compound  symmetry  case  theory  remark  result
reduced-density amorphous InGaZnO₄ (ρ = 4.75 g cm⁻³)  -  O atom (bonded to 1 Ga and 2 Zn; 3.64 Å from the defect) at interstitial H (charge -1; as a hydroxyl; nearest metals Zn at 2.5 Å, In at 2.9 Å, Ga at 3.3 Å, Ga at 3.4 Å and Zn at 3.6 Å)  r²SCAN  not checked against measurements; a learned potential made the glass; it may ionize in a larger cell; metals trap two of the electrons, and in HSE06 such forms are almost never as stable as charge +1; without the cell's charged background, about 0.2 eV higher per unit of positive charge; with the core hole its sign may differ  initial-state O 1s binding-energy shift (relative to its element's mean in the defect-free film) -0.13 eV; initial-state O 1s binding-energy shift (relative to the same atom without the defect) 0.07 eV
isolated tantalum atom on a free-standing hexagonal BN monolayer with a quadruple vacancy, formed by removing one B atom and the three atoms bonded to it  -  -  HSE06+rVV10 on r2SCAN+rVV10 geometries  the same calculation in r2SCAN+rVV10 missed its lab check  binding energy (at its deepest site, against the free atom, positive if bound) 3.83 eV; energy relative to the free atom (at the transition state for passing through) -3.81 eV; energy relative to an adatom on the pristine sheet (at its deepest site) -3.15 eV; energy relative to an adatom on the pristine sheet (at the transition state for passing through) -3.13 eV
gaseous GaCl2(dmp)  -  dmp: 3-dimethylaminopropyl  PBE0-D3(BJ)  -  Ga-Cl distance (centre to ligand) 2.169 Å; Ga-C distance (centre to ligand) 1.966 Å; Ga-N distance (centre to ligand) 2.122 Å; intrinsic atomic orbital charge on the central Ga 0.76 e; Bader charge on the central Ga 1.52 e
the gas-phase ligand exchange Rh(CH2CHCHCH2)Cp + Al(CH3)3 → Rh(CH2CHCHCH2)(CH3) + Al(CH3)2Cp  -  -  ωB97X-D3(BJ)  -  reaction entropy at 298 K and 1 bar 30.1 J/(mol K); zero-point contribution to the reaction enthalpy -2.4 kJ/mol
amorphous TiO₂ surface bearing 4.1 OH groups per nm²  -  reaction C4H12NOSi* + H2O → C4H13NOSi + OH* at a full inhibitor layer of bis(dimethylamino)dimethylsilane (bound by SiMe2(NMe2)2 + H* → SiC4H12N* + C2H7N; 2.0 per nm²), 1.46 nm² slab cell, gas phase at 10 Pa  transition-state theory on optB88-vdW//r2SCAN+rVV10  r2SCAN+rVV10 missed its lab check on layers' densities and losses; a higher saddle may lie on the way; one patch of a glass that a learned potential made; the loss may only thin the layer  log10 of the net rate per site in s⁻¹, ignoring competing reactions (150 °C) -6.1; log10 of the net rate per site in s⁻¹, ignoring competing reactions (250 °C) -4.2; log10 of the net rate per site in s⁻¹, ignoring competing reactions (350 °C) -3.5; log10 of the net rate per site in s⁻¹, ignoring competing reactions (450 °C) -3.0
Ir/Ir(111), single adatom at an A-type step with alternating Ir and Bi edge atoms  -  -  r2SCAN+rVV10  the adatom is metastable, as it's lower once it enters or rearranges the surface; the added element's arrangement is assumed  distance to the nearest Ir atom (at the step's foot) 2.48 Å; Bader charge (at the step's foot) -0.18 e; magnitude of its Hirshfeld spin moment (at the step's foot) 0.00 μB
gas-phase reaction GeCl3(StBu) → GeCl3 + StBu  -  -  a collision-limit estimate on ωB97M-V//PBE0-D3(BJ)  not checked against measurements  log10 of an upper bound on the high-pressure rate constant in s⁻¹ (200 °C) -13.2; log10 of an upper bound on the high-pressure rate constant in s⁻¹ (300 °C) -7.5; log10 of an upper bound on the high-pressure rate constant in s⁻¹ (400 °C) -3.5
Si(100)-(2×1):H with one H per dimer atom  -  reaction Mo(NMe2)4 → Mo(NMe2)3* + NMe2* (opening one of the surface's Si-Si bonds; Mo(NMe2)4 = tetrakis(dimethylamido)molybdenum), 1.18 nm² of surface per supercell  r2SCAN+rVV10  this method missed its lab check on barriers; a higher saddle may lie on the way; a structure isn't fully relaxed; an unconfirmed saddle  transition-state energy (relative to the separated reactants) 0.30 eV
SiCl₂CH₃ on CsCl-type RuSi(110) terminated by both Ru and Si  -  -  rev-vdW-DF2  -  net Bader charge on the adsorbate -0.04 e; work function change on adsorption (one adsorbate per 0.97 nm²) -0.03 eV; highest harmonic wavenumber of the adsorbate 3030 cm-1
amorphous Al2O3 on amorphous InGaZnO4  -  In atom (bonded to 5 O at 2.02 to 2.32 Å; 2.5 Å into the amorphous InGaZnO4 from the interface) in a stack  HSE06  one small model of the interface  intrinsic-atomic-orbital (IAO) charge of In (ground state) 1.25 e
SiGe:N (F-43m, N_N = 3.7×10²⁰ cm⁻³, 1.56% of Si sites)  -  non-SOC calculation, ordered alloy host at its undoped r2SCAN lattice constants, periodic neutral impurity array  TASK on r2SCAN geometries  not checked against measurements  band velocity relative to the undoped band's (corrected for the array's band folding, conduction band, at the level that one electron per dopant would reach) 0.93; spectral weight kept by the unfolded band (conduction band, at the level that one electron per dopant would reach) 87 %; share of the band on N (conduction band, at the level that one electron per dopant would reach) 2.2 %; share of the band on the replaced atom before doping (conduction band, at the level that one electron per dopant would reach) 0.7 %
gaseous WF5(NHtBu)  -  name: (tert-butylamido)pentafluorotungsten  ωB97M-V//ωB97X-D3(BJ)  -  W 5d share of the extra electron's orbital in the relaxed anion 70 %; F 2p share of the extra electron's orbital in the relaxed anion 21 %; share of the extra electron's orbital in the relaxed anion that lies outside the free atoms' occupied shells 6 %; root-mean-square radius of the extra electron's orbital in the relaxed anion 1.4 Å
Mo at the Σ11 (113)[11̄0] symmetric tilt grain boundary of fcc Cu  -  solute concentration at the boundary of 1 atom/0.85 nm²  r²SCAN  this method missed its lab check  segregation energy from a substitutional site in bulk Cu (negative if bound) (most stable site) -0.19 eV
the (-101) surface of monoclinic (P21/c) HfO2  -  with water at a chemical potential of -1.5 eV from a free molecule's energy at 0 K, lowest termination found  r2SCAN+rVV10  this method missed its lab check  surface energy 1.63 J/m²
gaseous CoOI  -  name: iodooxocobalt  CCSD(T)//ωB97X-D3(BJ)  not checked against measurements  adiabatic ionization energy (the cation is rearranged) 9.58 eV; adiabatic electron affinity 2.87 eV
Pca2₁ Hf₀.₅Zr₀.₅O₂ with 3.12% Zn on cation sites, compensated by vacancies on 1.56% of O sites  -  zero external stress, one Zr₁₆Hf₁₅ZnO₆₃ SQS supercell, one domain, index 1 for the long axis and 3 for the polar axis, pointing along P relative to fluorite  LDA  not checked against measurements  piezoelectric constant e33 -1.51 C/m²; piezoelectric constant e31 -1.15 C/m²; piezoelectric constant e32 -1.56 C/m²; piezoelectric constant e15 -0.14 C/m²; piezoelectric constant e24 0.71 C/m²
RuAl  Pm3̄m  step running parallel to [010] on Al-terminated (100) terraces, unreconstructed, one layer high, from the vicinal (301) surface with terraces 8.9 Å wide, second lowest-energy edge termination in PBEsol at midway chemical potentials, whose least coordinated atom is Al with 8 neighbours, with 0.5 fewer Al atoms per period than the crystal and its terraces would have  GGA-PBEsol  the same calculation in r2SCAN+rVV10 missed its lab check  step formation energy per period (chemical potentials midway between the pure elements' limits) 1160 meV; step formation energy per length (chemical potentials midway between the pure elements' limits) 389.7 meV/Å; step formation energy per period (Ru-rich, at pure Ru's chemical potential) 853 meV; step formation energy per period (Al-rich, at pure Al's chemical potential) 1468 meV
otherwise clean Si₀.₅Ge₀.₅(001)(2×1) of an unrelaxed epilayer lattice-locked to silicon, −2.0% biaxial strain  -  reaction Cl* + H* → HCl(g) (recombinative desorption) at neighbouring atoms of two dimers in one row (Ge-Cl and Ge-H), slab model with a 2.36 nm² lateral cell  rev-vdW-DF2//r2SCAN+rVV10  not checked against measurements; one random arrangement of the alloy  reaction energy (to the separated products) 1.43 eV; reaction energy (to the adsorbed products, before desorption) 1.02 eV; desorption energy of the gaseous product 0.41 eV
(In, Nb) co-doped SrTiO₃ perovskite (1 In and 1 Nb on Ti sites per 4 f.u.)  -  0 K clamped monodomain response, lowest-energy atomic arrangement found, zero-stress geometry in P1, axes apc ≤ bpc ≤ cpc  GGA-PBEsol  the same calculation in r2SCAN+rVV10 missed its lab check; functionals disagree on how polar it is; the cell is polar, so this may be a frozen ferroelectric's response; omits the quantum motion that keeps real SrTiO3 non-polar  lowest principal static permittivity 50.0; middle principal static permittivity 64.9; highest principal static permittivity 110
an isolated pair of neutral Sc and Cr atoms  -  lowest electronic state found, head-on collision, by centre-of-mass energy  scalar-relativistic ωB97M-V  not checked against measurements  distance of closest approach (at 1 eV) 1.770 Å; distance of closest approach (at 3 eV) 1.557 Å; distance of closest approach (at 10 eV) 1.353 Å; distance of closest approach (at 30 eV) 1.146 Å; distance of closest approach (at 100 eV) 0.902 Å; distance of closest approach (at 300 eV) 0.693 Å
the reaction CFO* → CO* + F* on Ru(0001)  -  -  harmonic transition-state theory on r2SCAN+rVV10//rev-vdW-DF2  the same calculation in rev-vdW-DF2 missed its lab check on barriers  log10 of the forward rate constant in s⁻¹ (200 °C) 10.3; log10 of the forward rate constant in s⁻¹ (300 °C) 10.7; log10 of the forward rate constant in s⁻¹ (400 °C) 11.0; log10 of the backward rate constant in s⁻¹ (300 °C, per site at unit coverages) -0.6
wurtzite AlN with Sc on 41.7% of the cation sites  -  (0001) film at +3% biaxial strain, one quasi-random Al28Sc20N48 cell  r²SCAN  not checked against measurements  longitudinal sound speed along c at open circuit 7.98 km/s
second transition state in the aqueous cleavage of the Ge-O bond of Ge(OH)3-OGe(OH)3 (a cluster model of GeO2) by HF2⁻ with NH4⁺  -  3 further explicit waters, etchant at 1 mol/L, its parts already together, associative path; at this point: H transfer  ωB97M-V/SMD//B3LYP-D4  -  Ge-O Wiberg bond order (bond to the leaving group) 0.47; intrinsic atomic orbital charge on the central Ge 1.77 e; intrinsic atomic orbital charge on the leaving O -0.86 e
CH3CH(CH3)NCH2 adsorbed on Ni/Si-terminated NiSi(010) (axes b < a < c)  -  -  RPBE//rev-vdW-DF2  the same calculation in rev-vdW-DF2 missed its lab check  adsorption energy (negative if bound) -1.35 eV; formation energy (against CH4(g), NH3(g) and H2(g)) 3.40 eV